Calculated properties

Task: estimate the DFT-r2SCAN result for Ge at the (10-11)[1-210] symmetric tilt grain boundary in hcp Ru (substituting for Ru 1.9 Å from the boundary plane, one solute atom per 0.66 nm²) (remark: this method missed its lab check).
Answer: segregation energy from a substitutional site in bulk Ru (negative if bound) -0.12 eV